Calculated properties

formula & case & method & remark & reactant adsorption energy before reaction (negative means binding) [eV] & reaction energy from the separated reactants to the product [eV] \\
\hline
Cl-terminated Si(100)-(2×1), one Cl per dimer atom & etch step Cl2(g) → Cl (held as an anion, near the surface but with no covalent bond to it) + Cl (on a further Si and a further Si), with the surface's Si-Si parted (the first reaction of Cl2 near the Ge-Si back bond of (*Si)2(*SiCl)GeCl; Ge in place of the reacting Si atom), A = 1.18 nm² per surface cell & RPBE//r2SCAN+rVV10 & not checked against measurements & 0.11 & 1.19 \\